First-principles data

Y-substituted polar orthorhombic ZrO2 with Y on 6.25% of cation sites and 1.56% of the O sites vacant to compensate it, uniform cation-plane-crossing switching path through Pbcm (oxygen crosses), (001) film, ε_biax = +3%, one quasirandom Zr30Y2O63 cell by GGA-PBEsol (remark: not checked against measurements) -> switching barrier 146.4 meV per formula unit, energy of the reversed state relative to the start, with the dopants left in place 3.4 meV per formula unit, spontaneous polarization (half the charge switched along c) 71.6 μC/cm²
wurtzite AlN with La on 16.7% of the cation sites, with the dopants confined to every second basal plane, stress-free, Al40La8N48 cell, lowest unconstrained path found for polarization reversal in 48 formula units by r²SCAN (remark: not checked against measurements) -> switching barrier 56.7 meV per formula unit
Mg-substituted polar orthorhombic Hf0.5Zr0.5O2 with Mg on 3.12% of cation sites and 1.56% of the O sites vacant to compensate it, (111) thin film, -1% epitaxial strain, one Zr16Hf15MgO63 SQS supercell, lowest unconstrained path found for ferroelectric switching of 32 f.u. by r²SCAN (remark: not checked against measurements) -> switching barrier 29.7 meV per formula unit
wurtzite GaN co-doped with Mg (4.17% of cation sites) and Zr (4.17% of cation sites), fully relaxed, one Ga44Mg2Zr2N48 SQS, uniform switching through the layered hexagonal (P6_3/mmc) structure by LDA (remark: not checked against measurements) -> switching barrier 408.3 meV per formula unit, energy of the reversed state relative to the start, with the dopants left in place 0.9 meV per formula unit, spontaneous polarization (half the charge switched along c) 133.1 μC/cm²